First-principles data

Formula	Space group	Theory	Magnetic moment [μB/atom]
Co2In2GeO8	C2/m	r2SCAN meta-GGA	0.00